DFT results

[PBE] BaPd2PAs (P4/mmm), +2% biaxial strain in the (001) plane (remark: doubtful): D(E) averaged from about 0.2 eV below to about 0.2 eV above EF = 0.341 states/eV per atom